[DFT (r2SCAN)] tetragonal MgCu3Al2 (P4/mmm): reflectivity for light of wavelength 450 nm = 73 %, reflectivity for light of wavelength 550 nm = 73 %, reflectivity for light of wavelength 633 nm = 70 %, reflectivity for light of wavelength 650 nm = 70 %
[DFT (r2SCAN)] tetragonal Hf4Ir3Zn (I4/mmm): 400–700 nm absorption cross section per volume of a sphere in water in the small-particle limit = 16 μm²/μm³, 700–1350 nm absorption cross section per volume of a sphere in water in the small-particle limit = 5.2 μm²/μm³
[r²SCAN+rVV10] monoclinic RbNaZnBr4 (P21/m): electron effective mass m* = 0.37 m_e
[DFT (r2SCAN)] Sr2RuPt3Ge4 (P-4m2): D(EF) = 0.40 per eV per atom
[DFT (r2SCAN)] hexagonal YNi3Cu2 (P6/mmm): hyperbolic spectral bandwidth Δ(ħω) = 0.00 eV, interband ε2 averaged over 800–2500 nm = 51
[r²SCAN+U] La4CoO8 (Cmmm): average net Bader charge per La atom = 2.12 e, average net Bader charge per Co atom = 1.57 e, average net Bader charge per O atom = -1.25 e
[r²SCAN+rVV10] triclinic C15H17N3O2 (P-1): average Bader volume per C atom = 9.2 Å³, average Bader volume per H atom = 6.5 Å³, average Bader volume per O atom = 18.2 Å³, average Bader volume per N atom = 10.5 Å³
[r²SCAN+U+rVV10] trigonal KSrMn2Br8 (P-3): saturation magnetic polarisation Js = 0.26 T, spin polarisation at the Fermi level = 100 %
[hybrid DFT (HSE06)] monoclinic CeHg2Co3F12 (C2/m): calculated VBM–CBM gap = 1.39 eV
[hybrid DFT (HSE06)] tetragonal ZnNiFeF6 (P42nm): size of the largest magnetic moment inside any iron atomic sphere = 3.48 μB, size of the largest magnetic moment inside any nickel atomic sphere = 1.76 μB
[r²SCAN + SOC] rhombohedral Ba2PCl (R-3m): spin splitting ΔEVB = 0.00 meV, α (VB spin splitting) = 0.00 eV Å, CB spin splitting = 0.00 meV, conduction-band spin-splitting coefficient α = 0.00 eV Å
[r²SCAN+U shifted to the HSE06 gap] orthorhombic Cs3U2O7 (Cmcm): E_onset (direct absorption, α = 1/μm) = 4.24 eV, calculated absorption onset energy minus bandgap = 1.28 eV, E_onset (direct absorption, α = 10/μm) = 4.44 eV, linear absorption coefficient (direct transitions, 589 nm) = 0.00 per μm, ideal solar cell efficiency for a 0.5 μm thick absorber with direct absorption only = 0.3 %
[DFT (r2SCAN)] hexagonal Lu5Ga3 (P63/mcm): lightness (L*) = 78, a* (CIELAB colour) = -3, CIE b* = 3, CIE 1976 a,b chroma = 4
[hybrid DFT (HSE06)] cubic Ni3VS4 (P-43m): calculated VBM–CBM gap = 1.38 eV
[DFT (r2SCAN)] orthorhombic Fe5Ge (Cmmm): (ρλ)_max (worst transport axis) = 12.2 ×10⁻¹⁶ Ω m², spin polarization P of the electric current = 62 %
[DFT (r2SCAN)] orthorhombic ScTaPd2Sn2 (Pmn21): linear pressure coefficient of Eg = -1.6 meV/GPa, calculated band gap volume deformation potential = 0.20 eV, calculated aV (lowest direct gap) = -0.10 eV, bulk modulus under hydrostatic loading = 129 GPa